HSE06 on r2SCAN geometries predicts that an O atom (bonded to 1 In and 2 Ga; to 2 In and 1 Ga without the defect; 3.05 Å from the defect) at interstitial H (charge -1; as a hydroxyl; nearest metals In at 2.5 Å, Ga at 2.5 Å, Ga at 2.6 Å, Zn at 2.6 Å and In at 3.1 Å) in amorphous InGaZnO4 with a low mass density of 5.53 g cm⁻³ (remark: such values missed their lab check; a learned potential made the glass; metals trap two of the electrons, and in HSE06 such forms are almost never as stable as charge +1; includes a lasting rearrangement of the glass) has a quadrupole coupling C_Q of ¹⁷O of 5.97 MHz.
transition-state theory on rev-vdW-DF2//r2SCAN+rVV10 gives the reaction [C4H11O2Si]* + Ru(tmm)(CO)3 → [C4H11O2Si]Ru(tmm)(CO)2* + CO (Ru(tmm)(CO)3 = tricarbonyl(trimethylenemethane)ruthenium) at a full inhibitor layer of butyltrihydroxysilane (bound by Si(nBu)(OH)3 + H* → SiC4H11O2* + H2O; 2.8 per nm²), less one molecule per cell, on amorphous SiO2 with 4.1 OH per 100 Å² of surface (1.45 nm² cell, gas at 10 Pa) (remark: not checked against measurements; from a constrained structure, not a true saddle; one patch of a glass that a learned potential made; the slab has a lower form; with estimated vibrations) a log10 of the rate constant of the reaction from the adsorbed state in s⁻¹ (250 °C) of -4.8.